Calculated properties

| crystal | space group | system | theory | result |
|---|---|---|---|---|
| tetragonal silver tetrabromomercurate(II) | I-42m | (101) facet, d_slab = 5.4 Å | HSE06 | calculated band gap 3.17 eV |
| BaPd2Ga | R-3m | (11-20) surface, 6.6 Å film | HSE06 | calculated band gap 0.00 eV |
| cubic CoFe(110) surface | Pm-3m | d_slab = 5.9 Å | LDA | density of states within about 0.2 eV of the Fermi level 0.805 states/eV per atom; spin polarisation near the Fermi level -48.70 %; largest spin moment on one atom 2.767 μB; magnetocrystalline anisotropy (positive for an easy axis) 0.008 meV/atom; magnetocrystalline anisotropy per area of the film (positive for an easy axis) 0.072 mJ/m²; orbital moment of the most magnetic element 0.065 μB |
| SnGe3Se3Te | Cm | (010) surface, 10.1 Å film | PBEsol | ionization potential 4.70 eV |